1. bare w-ZnO(10-10), F atom (bonded to Mo, and to Zn of the surface; one of 3 alike) of intact adsorbed MoF6, at a coverage of 0.75/nm²: r2SCAN+rVV10 (remark: at best metastable, as a reacted form is lower; a bond of the surface opens) fluorine–molybdenum bond length 2.06 angstrom, adsorbate–surface F–Zn bond length 2.09 angstrom, height h above the top non-H atom of the adsorbate-free slab 1.5 angstrom